DFT results

unsupported 6-cation-layer Hf0.5Zr0.5O2 (001) slab cleaved from the monoclinic P21/c phase, planes alternating Hf and Zr, 2×1 in-plane supercell, unpassivated, 1 Sr substituting Hf plus 1 O vacancy per 53 Å² surface cell, dopants in the second cation layer from the lower-vacuum-level face of the undoped film by one-shot HSE06 on r²SCAN+rVV10 orbitals and geometries (remark: not checked against measurements; includes a lasting rearrangement of the host; the k-mesh can miss a band edge) => surface ionization energy, face with the higher undoped-film vacuum level 8.86 eV, IP (face with the lower vacuum level prior to doping) 7.93 eV, EA on the side with the higher vacuum level before dopant incorporation 3.37 eV, EA of the face with the lower vacuum level before doping 2.45 eV, theoretical energy band gap (counting any surface states) 5.48 eV
unsupported (010) nanosheet comprising 6 cationic layers of orthorhombic Pca21-ZrO2, polar axis along c, 2×1 supercell, clean surfaces, 1 Sr substituting for Zr in the outermost cation layer, 1 O vacancy, both per 54 Å² supercell by r²SCAN+rVV10 (remark: not checked against measurements; the k-mesh can miss a band edge) => ionisation energy at the face closer to the dopants 6.60 eV, far-side ionization potential (IP) 8.00 eV, EA (surface nearest the dopants) 2.58 eV, EEA at the face opposite the dopant side 3.98 eV, theoretical energy band gap (counting any surface states) 4.02 eV
slab model of the orthorhombic Pbcn Hf0.5Zr0.5O2 (100) surface (free-standing, 6 cation layers), Miller indices referred to a 4.9 × 5.7 × 5.2 Å cell, alternating Hf and Zr planes, 1 O each replaced by 2 F per surface per 30 Å² cell by one-shot HSE06 on r²SCAN+rVV10 orbitals and geometries (remark: not checked against measurements; the k-mesh can miss a band edge) => two-surface average ionization energy (IE) 9.37 eV, mean of the top- and bottom-surface EAs 3.07 eV, theoretical energy band gap (counting any surface states) 6.30 eV
unsupported (101) nanosheet comprising 5 cationic layers of t-HfO2 (P42/nmc), Miller indices refer to a 3.6 × 3.6 × 5.2 Å cell, 4 O per 45 Å² cell on each surface replaced by 2 F each by one-shot HSE06 on r²SCAN+rVV10 orbitals and geometries (remark: not checked against measurements; it may have no barrier to the lower form; only metastable; the k-mesh can miss a band edge) => two-surface average ionization energy (IE) 9.12 eV, mean of the top- and bottom-surface EAs 3.04 eV
unsupported 6-cation-layer Hf0.5Zr0.5O2 (001) slab cleaved from the monoclinic P21/c phase, planes alternating Hf and Zr, 2×1 in-plane supercell, unpassivated, 1 Zn substituting Hf plus 1 O vacancy per 53 Å² surface cell, dopants mid-film by r²SCAN+rVV10 (remark: not checked against measurements; the k-mesh can miss a band edge) => surface ionization energy, face with the higher undoped-film vacuum level 8.09 eV, IP (face with the lower vacuum level prior to doping) 7.34 eV, EA on the side with the higher vacuum level before dopant incorporation 4.06 eV, EA of the face with the lower vacuum level before doping 3.32 eV, theoretical energy band gap (counting any surface states) 4.03 eV
substrate-free GeO2 film (tetragonal rutile, P42/mnm) with (001) orientation and 10 layers of cations, 4 adsorbed H2O per face in a 2×2 cell (78 Å²) by r²SCAN+rVV10 (remark: not checked against measurements; sensitive to the arrangement of H; the k-mesh can miss a band edge) => two-surface average ionization energy (IE) 6.46 eV, mean of the top- and bottom-surface EAs 3.72 eV, theoretical energy band gap (counting any surface states) 2.74 eV
unsupported (101) nanosheet comprising 6 cationic layers of t-ZrO2 (P42/nmc), indexed on a 3.6 × 3.6 × 5.2 Å cell, with 2 H2O taken up on each face, doped with 1 Al for Zr and 1 interstitial H per 45 Å² cell, dopants in the outermost cation layer by r²SCAN+rVV10 (remark: not checked against measurements; sensitive to the arrangement of H; the k-mesh can miss a band edge) => ionisation energy at the face closer to the dopants 6.94 eV, far-side ionization potential (IP) 6.65 eV, EA (surface nearest the dopants) 2.56 eV, EEA at the face opposite the dopant side 2.27 eV, theoretical energy band gap (counting any surface states) 4.38 eV
unsupported (100) nanosheet comprising 6 cationic layers of orthorhombic Pca21-ZrO2, clean 1×2 slab, polar direction c, 1 V_O and 2 substitutional Sc on Zr sites per 51 Å² cell, dopants in cation layer 2 (surface = 1) by r²SCAN+rVV10 (remark: not checked against measurements; includes a move of the O vacancy to the surface; the k-mesh can miss a band edge) => ionisation energy at the face closer to the dopants 7.68 eV, far-side ionization potential (IP) 7.58 eV, EA (surface nearest the dopants) 3.67 eV, EEA at the face opposite the dopant side 3.57 eV, theoretical energy band gap (counting any surface states) 4.01 eV
unsupported 6-cation-layer ZrO2 (001) slab cleaved from the monoclinic P21/c phase, 2×1 in-plane supercell, bare slab, 1 Nb replacing Zr plus 1 N replacing O in a 54 Å² cell, dopants in the film's middle layers by r²SCAN+rVV10 (remark: not checked against measurements; the k-mesh can miss a band edge) => IE (higher-E_vac face) 8.10 eV, E_vac − E_VBM at the surface with the lower E_vac 7.93 eV, E_vac − E_CBM at the surface with the higher vacuum level 4.42 eV, χ (surface with lower E_vac) 4.25 eV, theoretical energy band gap (counting any surface states) 3.68 eV
unsupported 6-cation-layer Hf0.5Zr0.5O2 (001) slab cleaved from the monoclinic P21/c phase, planes alternating Hf and Zr, 2×1 in-plane supercell, unpassivated, 2 La substituting Hf plus 1 O vacancy per 53 Å² surface cell, dopants mid-film by one-shot HSE06 on r²SCAN+rVV10 orbitals and geometries (remark: not checked against measurements; the k-mesh can miss a band edge) => surface ionization energy, face with the higher undoped-film vacuum level 8.36 eV, IP (face with the lower vacuum level prior to doping) 8.12 eV, EA on the side with the higher vacuum level before dopant incorporation 3.49 eV, EA of the face with the lower vacuum level before doping 3.25 eV, theoretical energy band gap (counting any surface states) 4.86 eV
unsupported (010) nanosheet comprising 6 cationic layers of orthorhombic Pca21-ZrO2, P ∥ c, 2 HF(ads) per face, 27 Å² cell by one-shot HSE06 on r²SCAN+rVV10 orbitals and geometries (remark: this method missed its lab check; sensitive to the arrangement of H; the k-mesh can miss a band edge) => ionisation energy I from bulk Ev (mean of top and bottom faces) 8.66 eV
free-standing wurtzite (P6_3mc) AlN(0001) slab with 7 cation layers, 2×2 supercell, 3 × (OH⁻ on the +P face, H⁺ on the −P face), 1 Lu_Al per 33 Å² cell in the outermost −P cation layer by r²SCAN+rVV10 (remark: not checked against measurements; sensitive to the arrangement of H; the k-mesh can miss a band edge; 4f levels left out) => ionization potential (IP) on the positive-polarization side 5.37 eV, E_vac − E_VBM at the negative polar surface 3.81 eV, electron affinity χ of the positively poled surface 2.45 eV, electron affinity of the negative polar surface 0.89 eV, theoretical energy band gap (counting any surface states) 2.92 eV
unsupported (10-10) film of hexagonal (P-3m1) La2O3, 4 cation layers thick, orientation referred to a 3.9 Å × 3.9 Å × 6.1 Å cell, 2×1 periodic cell, after adsorption of 2 H2O per 48 Å² on each face by r²SCAN+rVV10 (remark: not checked against measurements; sensitive to the arrangement of H; the k-mesh can miss a band edge) => IE (higher-E_vac face) 5.58 eV, E_vac − E_VBM at the surface with the lower E_vac 5.35 eV, E_vac − E_CBM at the surface with the higher vacuum level 1.44 eV, χ (surface with lower E_vac) 1.22 eV, theoretical energy band gap (counting any surface states) 4.14 eV
unsupported 6-cation-layer ZrO2 (-111) slab cleaved from the monoclinic P21/c phase, bare slab, 2 Nd_Zr + 1 V_O per 44 Å² cell, Nd in the topmost cation layer by one-shot HSE06 on r²SCAN+rVV10 orbitals and geometries (remark: not checked against measurements; the k-mesh can miss a band edge; 4f levels left out) => ionisation energy at the face closer to the dopants 6.31 eV, far-side ionization potential (IP) 7.60 eV, EA (surface nearest the dopants) 1.36 eV, EEA at the face opposite the dopant side 2.64 eV, theoretical energy band gap (counting any surface states) 4.95 eV
unsupported (101) nanosheet comprising 6 cationic layers of t-ZrO2 (P42/nmc), hkl referred to a 3.6×3.6×5.2 Å cell, p(1×2) surface cell, clean surfaces, 2 La substituting Zr and 1 O vacancy per 91 Å², dopants in cation layer 2 by r²SCAN+rVV10 (remark: not checked against measurements; the k-mesh can miss a band edge) => ionisation energy at the face closer to the dopants 6.47 eV, far-side ionization potential (IP) 7.32 eV, EA (surface nearest the dopants) 2.42 eV, EEA at the face opposite the dopant side 3.27 eV, theoretical energy band gap (counting any surface states) 4.05 eV
substrate-free TiO2 film (tetragonal rutile, P42/mnm) with (110) orientation and 6 layers of cations, 2×1 cell, bare faces, 1 beryllium in place of titanium and 1 oxygen vacancy per 38 Å² cell, dopants in the first cation layer from the surface by one-shot HSE06 on r²SCAN+rVV10 orbitals and geometries (remark: not checked against measurements; the k-mesh can miss a band edge) => ionisation energy at the face closer to the dopants 8.42 eV, far-side ionization potential (IP) 8.32 eV
a free-standing (101) film of 6 cation layers cut from tetragonal (P42/nmc) ZrO2, indexed on a 3.6 × 3.6 × 5.2 Å cell, bare, doped with 1 Ca for Zr and 1 O vacancy per 45 Å² cell, dopants in the middle layers by r²SCAN+rVV10 (remark: not checked against measurements; the doped film is only metastable; the k-mesh can miss a band edge) => IE (higher-E_vac face) 7.15 eV, E_vac − E_VBM at the surface with the lower E_vac 6.87 eV, E_vac − E_CBM at the surface with the higher vacuum level 2.91 eV, χ (surface with lower E_vac) 2.63 eV, theoretical energy band gap (counting any surface states) 4.24 eV
a free-standing (100) film of 6 cation layers cut from polar orthorhombic (Pca21) HfO2, polar axis c, 1×2 cell, bare, doped with 1 Be for Hf and 1 O vacancy per 51 Å² cell, dopants in the outermost cation layer by r²SCAN+rVV10 (remark: not checked against measurements; the doped film is only metastable; the k-mesh can miss a band edge) => ionisation energy at the face closer to the dopants 7.51 eV, far-side ionization potential (IP) 7.46 eV, EA (surface nearest the dopants) 3.42 eV, EEA at the face opposite the dopant side 3.37 eV, theoretical energy band gap (counting any surface states) 4.09 eV
freestanding Ga2O3 membrane with (100) faces and 6 cation layers, taken from the β polymorph (C2/m), indexed on a 12.2 × 3.0 × 5.8 Å cell, 2×1 cell, bare, doped with 2 N for O and 1 O vacancy per 35 Å² cell, dopants in the outermost cation layer by one-shot HSE06 on r²SCAN+rVV10 orbitals and geometries (remark: not checked against measurements; the k-mesh can miss a band edge) => ionisation energy at the face closer to the dopants 7.25 eV, far-side ionization potential (IP) 6.48 eV, EA (surface nearest the dopants) 4.83 eV, EEA at the face opposite the dopant side 4.05 eV, theoretical energy band gap (counting any surface states) 2.42 eV
unsupported (101) nanosheet comprising 6 cationic layers of t-HfO2 (P42/nmc), indexed on a 3.6 × 3.6 × 5.2 Å cell, with 2 H2O taken up on each face, doped with 1 Si for Hf per 45 Å² cell, dopants in the outermost cation layer at the face with the lower vacuum level before doping by one-shot HSE06 on r²SCAN+rVV10 orbitals and geometries (remark: not checked against measurements; includes the doped film's leaving its phase; sensitive to the arrangement of H; the k-mesh can miss a band edge) => surface ionization energy, face with the higher undoped-film vacuum level 7.72 eV, IP (face with the lower vacuum level prior to doping) 5.99 eV, EA on the side with the higher vacuum level before dopant incorporation 2.94 eV, EA of the face with the lower vacuum level before doping 1.21 eV, theoretical energy band gap (counting any surface states) 4.79 eV
free-standing slab model of the anatase (I41/amd) TiO2 (101) surface containing 6 cation layers, 2×1 cell, bare, Ta–N codoped (1 Ta for Ti, 1 N for O) per 39 Å² cell, dopants in the second cation layer by one-shot HSE06 on r²SCAN+rVV10 orbitals and geometries (remark: not checked against measurements; the k-mesh can miss a band edge) => ionisation energy at the face closer to the dopants 8.24 eV, far-side ionization potential (IP) 7.96 eV
a free-standing (101) film of 6 cation layers cut from rutile (P42/mnm) TiO2, 2×1 cell, with 1 × (3 O replaced by 2 N) on each face per 50 Å² cell by one-shot HSE06 on r²SCAN+rVV10 orbitals and geometries (remark: this method missed its lab check; the k-mesh can miss a band edge) => ionisation energy I from bulk Ev (mean of top and bottom faces) 8.09 eV
unsupported 6-cation-layer Hf0.5Zr0.5O2 (001) slab cleaved from the monoclinic P21/c phase, planes alternating Hf and Zr, 2×1 in-plane supercell, unpassivated, 2 Y substituting Hf plus 1 O vacancy per 53 Å² surface cell, dopants mid-film by one-shot HSE06 on r²SCAN+rVV10 orbitals and geometries (remark: not checked against measurements; the k-mesh can miss a band edge) => surface ionization energy, face with the higher undoped-film vacuum level 8.73 eV, IP (face with the lower vacuum level prior to doping) 8.11 eV, EA on the side with the higher vacuum level before dopant incorporation 3.53 eV, EA of the face with the lower vacuum level before doping 2.91 eV, theoretical energy band gap (counting any surface states) 5.20 eV
free-standing wurtzite (P6_3mc) AlN(0001) slab with 7 cation layers, 2×2 cell, 3 OH⁻ on the positive face and 3 H⁺ on the negative face, 1 Sc substituting Al per 33 Å² cell, dopants in the outermost cation layer of the positive face by one-shot HSE06 on r²SCAN+rVV10 orbitals and geometries (remark: not checked against measurements; includes a lasting rearrangement of the host; sensitive to the arrangement of H; the k-mesh can miss a band edge) => ionization potential (IP) on the positive-polarization side 5.88 eV, E_vac − E_VBM at the negative polar surface 3.96 eV, electron affinity χ of the positively poled surface 2.74 eV, electron affinity of the negative polar surface 0.82 eV, theoretical energy band gap (counting any surface states) 3.14 eV